First-principles data

HSE06 gives Hf on In's site next to a vacancy of Ga in InGaZnO4 (P2/m) (Ga and Zn ordered in rows, charge -1, spin 1/2, on the In site with 6 O at a mean 2.19 Å, about C1 symmetry, nucleus: O with 2 Ga at 1.90 to 1.91 Å and 1 Zn at 1.99 Å, 2.61 Å from the atom with the most spin) a spin-up minus spin-down p occupation in the atom's PAW sphere of 0.027 electrons.

PBEsol (partly with r2SCAN force constants) + T-matrix gives an interstitial Na atom (Na_i) in gallium arsenide (net charge +1 e) (remark: not checked against measurements; the defect's scattering is probably a little low; a weak resonance can come from the cell's size) a resonant frequency of phonon–defect scattering of 3.4 THz.

r2SCAN gives Rh replacing Ni (Rh_Ni) in nickel monosilicide (No. 62) a relaxation volume in a 192-site supercell of 4.6 Å3, a nearest defect atom–Si distance of 2.32 angstrom and a Bader net charge of the rhodium atom forming the defect of -1.19 e.

RPBE//rev-vdW-DF2 gives the Cl-transfer step from adsorbed BCl3 to the Ir(111) surface, BCl3* → BCl2* + Cl* a forward activation barrier from the adsorbed reactant of 0.10 eV and an apparent activation energy relative to the gas-phase reactant of 0.12 eV.

optB88-vdW//r2SCAN+rVV10 predicts that the reaction O-H* + Hf(OtBu)4 → O-Hf(OtBu)3* + tBuOH (Hf(OtBu)4 = tetrakis(tert-butoxo)hafnium) on β-Si3N4(0001) surface terminated with 6.0 OH nm⁻² and 6.0 NH nm⁻² (A = 1.50 nm² per cell) (remark: not checked against measurements; the slab has a lower form) has an adsorbed-product state energy with respect to the isolated reactants of -1.87 eV, an energy of the separated products relative to the separated reactants of -1.11 eV and an energy required to desorb the gaseous product of 0.76 eV.

transition-state theory on ωB97M-V//r2SCAN+rVV10 gives the reaction [CO2]H* + RuO4 → [CO2]ORuO2(OH)* at a full inhibitor layer of HCOOH (bound by HCOOH + OH* → CHO2* + H2O; 1.4 per nm²) on methylated a-SiO2 slab modeling SiOCH, bearing 2.8 Si-CH3 groups and 1.4 OH groups per nm² (at a gas pressure of 10 Pa, in a 1.45 nm² simulation cell) (remark: not checked against measurements; one patch of a glass that a learned potential made; the slab may have a lower form; with estimated vibrations) an Arrhenius activation energy for reaction from the adsorbed state (250 °C) of 1.07 eV, a base-10 logarithm of the unimolecular rate constant from the adsorbed state in s⁻¹ at 250 °C of 1.6, a log10(k_rev/s⁻¹) at 250 °C of -22.2 and a log10 of the reactive sticking probability at 250 °C of -9.7.

transition-state theory on ωB97M-V//r2SCAN+rVV10 predicts that the reaction PH3 → PH2* + H* (opening one of the surface's Si-Si bonds) on dimerized Si(100)-(2×1) surface saturated with one Cl atom per dimer atom (at a gas pressure of 10 Pa, in a 1.18 nm² simulation cell) (remark: r2SCAN+rVV10 missed its lab check on sticking probabilities; the product can fall back, so it assumes a further step that takes 1 s; with estimated vibrations) has a log10 of net reaction events per site per second at 150 °C, disregarding competing reactions of -21.9, a log10 of net reaction events per site per second at 250 °C, disregarding competing reactions of -17.6, a log10 of net reaction events per site per second at 350 °C, disregarding competing reactions of -15.8 and a log10 of net reaction events per site per second at 450 °C, disregarding competing reactions of -15.4.

ωB97X-D3(BJ) gives the gas-phase reaction NbBr5 + HCl → NbBr4Cl + HBr a Nb–Br interatomic distance for the bond that reacts in the first reactant of 2.45 angstrom, a Mayer bond order of the first reactant's reacting niobium–bromine bond of 1.16, a Hirshfeld charge q_Nb in reactant 1 of 0.61 e, a separation between the H and Cl atoms of the second reactant's reacting bond of 1.28 angstrom and a MBO of the reacting H–Cl bond in reactant 2 of 0.99.

r2SCAN gives O on N's site at the threading mixed (a+c) dislocation in AlN (P63mc) (Burgers vector 1/3⟨11-23⟩, line along [0001], glide plane (1-100), lowest core structure found, one defect per 10.0 Å of line) (remark: this method missed its lab check in Si; may not be converged with the cell's size) a dislocation binding energy of the defect with charge +1, positive if attractive of 1.67 eV, a dislocation binding energy of the defect with charge 0, positive if attractive of 3.16 eV and a dislocation binding energy of the defect with charge -1, positive if attractive of 4.67 eV.

PBEsol predicts that Pbca Hf0.5Zr0.5O2 doped with V on 12.5% of cation sites, charge-compensated by vacancies on 3.12% of cation sites (0 GPa, Zr14Hf13V4O64 quasirandom supercell, single configuration) (remark: not checked against measurements) has a relative energy with respect to the ferroelectric Pca2_1 phase of 24.5 meV per formula unit.

binary-encounter-Bethe (BEB) theory on Hartree-Fock orbitals with an ωB97M-V threshold predicts that gaseous YH2 (name: yttrium dihydride) (remark: not checked against measurements; Hartree-Fock's electronic state may differ from DFT's) has a 8 eV total electron ionisation (EI) cross-section of 0.670 Å², a 10 eV total electron ionisation (EI) cross-section of 1.30 Å², a 12 eV total electron ionisation (EI) cross-section of 2.31 Å², a 15 eV total electron ionisation (EI) cross-section of 3.76 Å², a 20 eV total electron ionisation (EI) cross-section of 5.33 Å² and a 30 eV total electron ionisation (EI) cross-section of 6.61 Å².

LDA predicts that polar orthorhombic (Pca2_1) Hf0.5Zr0.5O2, La on 6.25% of cation sites, Sc on 6.25% of cation sites, compensating O vacancies on 3.12% of O sites (stress-free, one Hf14Zr14La2Sc2O62 SQS, monodomain, 1 = long axis, 3 = polarization direction with fluorite as the nonpolar reference) (remark: not checked against measurements; the polar phase is strongly distorted) has a piezoelectric charge constant d33 of -0.8 pm/V, a piezoelectric charge constant d31 of 4.4 pm/V, a piezoelectric charge constant d32 of -2.6 pm/V, a piezoelectric charge constant d15 of 6.3 pm/V, a piezoelectric charge constant d24 of 13.5 pm/V and an effective piezoelectric coefficient d33,f of a clamped film along c of -0.41 pm/V.

r2SCAN gives cleavage on the (100) plane of platinum (No. 225) (cleaved between atomic layers spaced 1.97 Å apart) (remark: a lower, probably false magnetic state was set aside) a rigid-body separation energy E_sep at a crack opening of 1.05 Å of 2.531 J/m2, a rigid-body separation energy E_sep at a crack opening of 1.4 Å of 3.174 J/m2, a rigid-body separation energy E_sep at a crack opening of 1.9 Å of 3.716 J/m2, a rigid-body separation energy E_sep at a crack opening of 2.6 Å of 4.047 J/m2, a rigid-body separation energy E_sep at a crack opening of 3.6 Å of 4.179 J/m2 and a rigid separation energy in the large-separation limit of 4.209 J/m2.

r2SCAN + transition-state theory gives vacant O site in amorphous In–Ga–Zn oxide (In:Ga:Zn = 3:1:1) (168-atom cell, configuration 4) (remark: a learned potential made the glass; not checked against measurements; the highest saddle's energy is only estimated) a log10 D_eff [cm²/s] (T = 100 °C, EF = CBM, trapping at q = 0) of -19.6, a log10 D_eff [cm²/s] (T = 200 °C, EF = CBM, trapping at q = 0) of -16.1, a log10 D_eff [cm²/s] (T = 300 °C, EF = CBM, trapping at q = 0) of -13.7 and a log10 D_eff [cm²/s] (T = 400 °C, EF = CBM, trapping at q = 0) of -12.1.

optB88-vdW//r2SCAN+rVV10 gives the reaction SiMe(NMe2)3 → C7H20N3Si* + H* (by C-H scission; SiMe(NMe2)3 = tris(dimethylamino)(methyl)silane) on bare tungsten(110) (A = 1.13 nm² per cell) (remark: not checked against measurements) an annealed-surface reaction energy, separated reactants to adsorbed products of -2.27 eV.

r2SCAN gives H at the coincidence interface of Ru(0001) with TiN(001) (one solute atom per 1.01 nm², matched at 16:11 surface cells, rotated by 4.3°, TiN strained by 3.1% and -0.2%) (remark: not checked against measurements; an idealized interface, with no sites tried inside the TiN) an interstitial-solute segregation energy to the TiN fracture surface from bulk ruthenium (negative for favorable segregation) of -0.07 eV.

HISS predicts that the F-for-O substitution in amorphous In-Zn oxide with 2 In to every 1 Zn (O site, pre-defect bonds to In of 2.05/2.11/2.13 Å, EF = EC, vs. ½F2 and ½O2) (remark: a learned potential made the glass; not checked against measurements; one site in one model) has a formation energy of the defect in the +1 charge state of -0.83 eV and a formation energy of the defect in the -1 charge state of -0.29 eV.

PBE0-D3(BJ)//ωB97X-D3(BJ) predicts that the gas-phase dissociation FeCp(OH) → FeCp + OH (remark: not checked against measurements; a ground state's spin is unsure) has a bond dissociation energy (BDE) at 0 K of 4.37 eV.

PBEsol ΔSCF on r2SCAN+rVV10 geometries gives an O atom (bonded to H and C, and to Hf of the surface; donating an H bond to O) of intact adsorbed EtOH on HfO2(-111) (monoclinic, clean surface) (coverage 0.76 × 10¹⁴ cm⁻²) (remark: not checked against measurements) a core-level O 1s binding-energy shift (relative to O bonded to H and C in gaseous EtOH) of -1.02 eV.

PBEsol predicts that a free-standing 1.2 nm thick (110) film of cobalt aluminide (No. 221) (thickness: 6 atomic layers, top-side adsorbate: ordered N at 8.9 atoms/nm², temperature: 300 K, transport direction: [1-10]) (remark: not checked against measurements; the adsorbed layer is unstable against desorbing as molecules) has a ballistic conductance per unit width at E − EF = -0.2 eV of 6.28 G₀/nm, a ballistic conductance per unit width at E − EF = -0.1 eV of 5.56 G₀/nm, a ballistic conductance per unit width at E − EF = +0.1 eV of 5.73 G₀/nm and a ballistic conductance per unit width at E − EF = +0.2 eV of 7.56 G₀/nm.

rev-vdW-DF2 predicts that the conversion of Al(N(CH3)2)2 and TiF4 into Al(N(CH3)2)2F and TiF3 (all adsorbed) on the aluminum-terminated (110) face of Al3Ti (remark: this method missed its lab check) has a transition-state energy relative to the separately adsorbed reactants of 0.55 eV.

ωB97X-D3(BJ) gives the gas-phase ligand exchange In(CH3)3 + SiH2I2 → In(CH3)2I + SiH2ICH3 a S(products) − S(reactants) at 298 K and 1 bar of -6.7 J/(mol K) and a ΔZPE of reaction of 5.6 kJ mol⁻¹.

LDA predicts that monoclinic P21/c Hf0.25Zr0.75O2 doped with 6.25% Ce on the cation sites (0 GPa, Zr23Hf7Ce2O64 quasirandom supercell, single configuration) has an average low-frequency dielectric constant at constant strain of 19.8, a smallest principal value of εr^S (static) of 16.4, a middle principal static relative permittivity at fixed strain of 20.5 and a maximum principal value of the clamped static dielectric tensor (constant strain) of 22.6.

HSE06-D3(BJ)//r2SCAN+rVV10 gives the reaction Ru(dmbd)(CO)2* + H2 → Ru(dmbd)(CO)2(H2) (which leaves the surface) on TiO2 (amorphous, 4.1 OH/nm²) with the adsorbate from Ru(dmbd)(CO)3 → Ru(dmbd)(CO)2* + CO (A = 1.46 nm² per cell) (remark: not checked against measurements; one patch of a glass that a learned potential made) an activation barrier relative to the adsorbed state of 0.70 eV, a TS energy relative to separated reactants of 0.41 eV, an adsorbed-product state energy with respect to the isolated reactants of -0.26 eV, an energy of the separated products relative to the separated reactants of 0.66 eV and an energy required to desorb the gaseous product of 0.92 eV.